Computed values

Task: estimate the B2GP-PLYP-D3(BJ)//ωB97X-D3(BJ) result for gas-phase TaCl2I fragmenting into TaClI and atomic chlorine (remark: not checked against measurements; a ground state's spin is unsure).
Answer: ΔE_diss(0 K) 4.82 eV

Task: estimate the PBE0-D3(BJ)//ωB97X-D3(BJ) result for the gas-phase dissociation MoMe → Mo + CH3 (remark: not checked against measurements).
Answer: ΔE_diss(0 K) 2.04 eV

Q: What does PBE0-D3(BJ)//ωB97X-D3(BJ) give for the gas-phase dissociation ZnMe(GeH3) → Zn(GeH3) + CH3 (remark: not checked against measurements)?
A: The ΔE_diss(0 K) is 2.88 eV.

Q: What does B2GP-PLYP-D3(BJ)//ωB97X-D3(BJ) give for the gas-phase dissociation AlMe(iBu) → AlMe + iBu (remark: not checked against measurements)?
A: The ΔE_diss(0 K) is 1.71 eV.

Q: What does CCSD(T)//ωB97X-D3(BJ) give for gas-phase C2F5CN fragmenting into CF3CFCN and atomic fluorine (parent molecule: pentafluoropropionitrile) (remark: not checked against measurements)?
A: The ΔE_diss(0 K) is 4.59 eV.

Q: What does B2GP-PLYP-D3(BJ)//ωB97X-D3(BJ) give for the gas-phase dissociation ReF2 → ReF + F (remark: not checked against measurements; a ground state's spin is unsure)?
A: The ΔE_diss(0 K) is 5.29 eV.

Task: estimate the ωB97M-V//ωB97X-D3(BJ) result for the reaction Hf(SH)(g) → Hf(g) + SH(g) (remark: not checked against measurements; an atom's spin-orbit lowering may be too small; the neutral has a lower form).
Answer: ΔE_diss(0 K) 3.76 eV

Task: estimate the r²SCAN-D4//ωB97X-D3(BJ) result for the gas-phase dissociation SiMeF → SiMe + F (remark: not checked against measurements).
Answer: ΔE_diss(0 K) 6.21 eV